{"compound": "Co2LuSn", "space_group": "No. 225", "system": "double counting: fixed, kelvin: 600", "method": "PBEsol+DMFT at 600 K with a fixed double counting", "magnetic-ion character at the poorer band edge in DMFT, set to 0 if gapless or if a wide band determines the gap [%]": 0.0, "average long-lived magnetic moment of the Co atoms from DMFT [μ_B]": 0.6}
{"compound": "ScTiFe4", "space_group": "F-43m", "system": "double counting: fixed, kelvin: 600", "method": "PBEsol+DMFT at 600 K with a fixed double counting", "magnetic-ion character at the poorer band edge in DMFT, set to 0 if gapless or if a wide band determines the gap [%]": 0.0}
{"compound": "LuFe4P2", "space_group": "P42/mnm", "system": "double counting: fixed, kelvin: 600", "method": "PBEsol+DMFT at 600 K with a fixed double counting", "magnetic-ion character at the poorer band edge in DMFT, set to 0 if gapless or if a wide band determines the gap [%]": 0.0}
{"compound": "rutile VO2", "space_group": "P42/mnm", "system": "double counting: following, kelvin: 600", "method": "PBEsol+DMFT at 600 K", "magnetic-ion character at the poorer band edge in DMFT, set to 0 if gapless or if a wide band determines the gap [%]": 0.0}
{"compound": "CrPTa", "space_group": "No. 62", "system": "double counting: fixed, kelvin: 600", "method": "PBEsol+DMFT at 600 K with a fixed double counting", "magnetic-ion character at the poorer band edge in DMFT, set to 0 if gapless or if a wide band determines the gap [%]": 0.0}
{"compound": "AlCo6Ni16Sc6", "space_group": "No. 225", "system": "double counting: fixed, kelvin: 600", "method": "PBEsol+DMFT at 600 K with a fixed double counting", "magnetic-ion character at the poorer band edge in DMFT, set to 0 if gapless or if a wide band determines the gap [%]": 0.0}
{"compound": "ClCoI", "space_group": "No. 24", "system": "double counting: following, kelvin: 600", "method": "PBEsol+DMFT at 600 K with no U on the anions", "magnetic-ion character at the poorer band edge in DMFT, set to 0 if gapless or if a wide band determines the gap [%]": 67}
{"compound": "CaMn3B8O16", "space_group": "P1", "system": "double counting: following, kelvin: 600", "method": "PBEsol+DMFT at 600 K", "magnetic-ion character at the poorer band edge in DMFT, set to 0 if gapless or if a wide band determines the gap [%]": 58, "average long-lived magnetic moment of the Mn atoms from DMFT [μ_B]": 4.9}